r²SCAN predicts that tetragonal MgNiRh2B (P4/mmm) has a volume of 12.7 Å³/atom.
r²SCAN predicts that TaGaAl (Cmcm) has a volume of 16.0 Å³/atom.